Simulation summary

formula & space group & method & bulk modulus [GPa] & measured \\
\hline
Ga$_{2}$AlPAs$_{2}$ & Imm2 & PET-MAD-S 1.6 (machine-learned potential) & 69 & - \\
CrMo$_{5}$Si$_{2}$ & P$\bar{4}$m2 & MACE-MPA-0 (machine-learned potential) & 269 & - \\
ordered InAs$_{0.25}$Sb$_{0.25}$P$_{0.5}$ & Amm2 & PET-OMat-S+D3(BJ) (machine-learned potential) & 53 & - \\
Mn$_{2}$CoNi & P4/mmm & PET-OMat-S (machine-learned potential) & 168 & - \\
Y$_{4}$P$_{2}$Se$_{3}$ & P$\bar{4}$3m & PBE & 41 & - \\
ordered Sc$_{0.4}$In$_{0.2}$Al$_{0.4}$N & R$\bar{3}$m & PET-OMat-S (machine-learned potential) & 200 & - \\
ordered GeS$_{0.25}$Te$_{0.75}$ & Pm & rVV10 & 34 & - \\
TaNbAsP & P3m1 & MACE-MPA-0 (machine-learned potential) & 184 & - \\
SnSi$_{2}$S$_{5}$O & P1 & MACE-MPA-0 (machine-learned potential) & 29 & - \\
InGa$_{2}$Al$_{3}$AsP$_{5}$ & Cm & PBEsol & 80 & - \\
InGaSc3AlN6 & Cm & PET-OMat-S (machine-learned potential) & 142 & - \\
Li2Na5AgO4 & C2/m & PBE & 41 & - \\
Sc$_{2}$AlN$_{3}$ & Immm & PBEsol & 222 & - \\
YAgSe$_{2}$ & P3m1 & PET-OMAD-S+D3(BJ) (machine-learned potential) & 66 & - \\
KNa$_{2}$AuO & P4/mmm & MACE-MPA-0 (machine-learned potential) & 32 & - \\
bcc niobium metal & - & PBEsol & 182 & bulk modulus 169 GPa (bcc) \\